First-principles data

With HSE06 on r2SCAN geometries, we obtain for an O atom (bonded to 2 In and 2 Zn; 2.73 Å from the defect) at interstitial H (charge -1; as H on metal; nearest metals Zn at 1.7 Å, Zn at 1.7 Å, Ga at 2.2 Å, In at 2.8 Å and In at 3.0 Å) in amorphous form of InGaZnO4 (remark: such values missed their lab check; a learned potential made the glass; usually not the lowest form at this charge; the sign means little, as η is near 1) a quadrupole coupling C_Q of ¹⁷O of 2.72 MHz.
Calculations on an O atom (bonded to 2 In and 2 Ga at 1.92 to 2.18 Å) in amorphous In-Ga-Zn oxide (In:Ga:Zn = 4:2:3) (defect-free, quenched sample 1) with r2SCAN with semicore states (remark: such values missed their lab check; a learned potential made the glass) yield a quadrupole coupling C_Q of ¹⁷O of 2.84 MHz.